{"compound": "InSb-I", "system": "point defect Ruᵢ, Δμi = 0 for all elements, relative to the elemental phases", "method": "rev-vdW-DF2 with HSE06 band edges", "remark": "an unsure finite-size correction; a lower state may be missing; the guest may have taken a host atom's site; not checked against measurements", "formation energy with Fermi level in mid gap [eV]": 2.14, "most stable charge with Fermi level in mid gap [e]": 1}
{"compound": "HfSiO4", "space_group": "I41/amd", "system": "Mo on Hf's site, with the pure elements as reservoirs", "method": "hybrid DFT (HSE06)", "remark": "a hybrid suits this metal reservoir poorly; not checked against measurements", "formation energy with Fermi level in mid gap [eV]": 6.92, "most stable charge with Fermi level in mid gap [e]": 0.00, "formation energy with Fermi level at valence band top (charge +2) [eV]": 2.32, "formation energy with Fermi level at valence band top (charge +1) [eV]": 3.95, "formation energy with Fermi level at valence band top (charge 0) [eV]": 6.92, "formation energy with Fermi level at valence band top (charge -1) [eV]": 11.27}
{"compound": "rutile TiO₂", "space_group": "P4₂/mnm", "system": "point defect Be_Ti, Δμi = 0 for all elements, relative to the elemental phases", "method": "hybrid DFT (HSE06)", "remark": "a hybrid suits this metal reservoir poorly; not checked against measurements", "formation energy with Fermi level in mid gap [eV]": 4.92, "most stable charge with Fermi level in mid gap [e]": -2, "formation energy with Fermi level at valence band top (charge +2) [eV]": 4.11, "formation energy with Fermi level at valence band top (charge -2) [eV]": 8.33}
{"compound": "zinc-blende CdS", "space_group": "F4̄3m", "system": "point defect Coᵢ, Δμi = 0 for all elements, relative to the elemental phases", "method": "hybrid DFT (HSE06)", "remark": "a lower state may be missing; a hybrid suits this metal reservoir poorly; not checked against measurements", "formation energy with Fermi level in mid gap [eV]": -0.04, "most stable charge with Fermi level in mid gap [e]": 2, "formation energy with Fermi level at valence band top (charge +2) [eV]": -2.15, "formation energy with Fermi level at valence band top (charge +1) [eV]": -0.70}
{"compound": "ZrO₂", "space_group": "P4₂/nmc", "system": "point defect Na_Zr, Δμi = 0 for all elements, relative to the elemental phases", "method": "r2SCAN with HSE06 band edges", "remark": "not checked against measurements", "formation energy with Fermi level in mid gap [eV]": 7.05, "most stable charge with Fermi level in mid gap [e]": -3}
{"compound": "3C-GaP", "system": "point defect Wᵢ, Δμi = 0 for all elements, relative to the elemental phases", "method": "hybrid DFT (HSE06)", "remark": "a lower state may be missing; a hybrid suits this metal reservoir poorly; not checked against measurements", "formation energy with Fermi level in mid gap [eV]": 5.02, "most stable charge with Fermi level in mid gap [e]": 0.00, "formation energy with Fermi level at valence band top (charge +2) [eV]": 3.36, "formation energy with Fermi level at valence band top (charge +1) [eV]": 3.92, "formation energy with Fermi level at valence band top (charge 0) [eV]": 5.02}
{"compound": "HfZrO4", "space_group": "Cmmm", "system": "As on O's site, on the 4g site with 1 Hf + 2 Zr neighbours at a mean 2.10 Å, with the pure elements as reservoirs", "method": "rev-vdW-DF2 with HSE06 band edges", "remark": "not checked against measurements", "formation energy with Fermi level in mid gap [eV]": 7.30, "most stable charge with Fermi level in mid gap [e]": 3}
{"compound": "2H-MoS2", "space_group": "P63/mmc", "system": "In on Mo's site, with the pure elements as reservoirs", "method": "r2SCAN+rVV10 with HSE06 band edges", "remark": "a lower state may be missing; not checked against measurements", "formation energy with Fermi level in mid gap [eV]": 4.89, "most stable charge with Fermi level in mid gap [e]": -1}